removal of H2O from gaseous Mo(CO)5(OH2) to leave Mo(CO)5 by B2GP-PLYP-D3(BJ)//ωB97X-D3(BJ) (remark: not checked against measurements) -> dissociation energy at 0 K 0.83 eV